{"compound": "UNBr", "space_group": "P4/nmm", "method": "MGGAC", "max. atomic spin moment ms [μ_B]": 1.949}
{"compound": "CrNi2", "space_group": "P63/mmc", "system": "on the lattice of CrRh2", "method": "PBEsol", "mean nearest-neighbor separation [angstrom]": 2.532, "mean Ni-site bond distance (CN = 12) [angstrom]": 2.648}
{"compound": "monoclinic Ca4Sn2TeSe5", "space_group": "C2/m", "method": "HSE06", "volumetric mass density [g/cm³]": 4.561, "mean nearest-neighbor separation [angstrom]": 2.980, "lattice parameter along the a axis [angstrom]": 22.33, "b-axis lattice constant [angstrom]": 4.280, "c [angstrom]": 7.435, "conventional unit-cell parameter β [deg]": 109.4}
{"compound": "CsCuF5", "space_group": "Immm", "method": "vdW-DF", "DOS within ~0.2 eV of EF [states/eV per atom]": 0.510}
{"compound": "rhombohedral FeHfF6", "space_group": "R-3m", "method": "LDA+U", "net magnetization [μB/atom]": 0.50}
{"compound": "monoclinic Mg2HfO4", "space_group": "C2/m", "system": "biaxially strained by -2.25% in the (100) plane", "method": "HSE06+BSE", "EB of the lowest-lying direct exciton [eV]": 0.585, "lowest bright exciton energy [eV]": 5.089, "n at 589 nm including e–h interaction": 1.893}
{"compound": "rhombohedral InAl3P2As2", "space_group": "R3m", "method": "r2SCAN", "wavenumber of the lowest-lying optical phonon at the Brillouin zone centre (negative if imaginary) [1/cm]": 54.58, "average electronic part of the relative permittivity": 8.296, "long-wavelength index of refraction (isotropic average)": 2.880, "double refraction (ne − no)": 0.025}
{"compound": "cubic double perovskite strontium aluminum tantalate", "method": "HSE06", "E_form [eV per atom]": -3.18}
{"compound": "monoclinic NaVOCl4", "space_group": "C2", "method": "HSE06+D3(BJ)", "mean atomic volume [A^3/atom]": 20.7}
{"compound": "PbTi2O5", "space_group": "C2", "system": "on the lattice of BaTi2O5", "method": "r2SCAN", "calculated minimum direct energy gap [eV]": 2.973}
{"compound": "cubic Li2AgSn", "space_group": "Fm-3m", "method": "WC", "DOS within ~0.2 eV of EF [states/eV per atom]": 0.294, "avg. Fermi velocity vF [10⁵ m/s]": 10.60}
{"compound": "monoclinic PbSn2ZnS4", "space_group": "Cm", "system": "biaxially strained by -1.5% in the (100) plane", "method": "HSE06", "mean atomic volume [A^3/atom]": 25.4}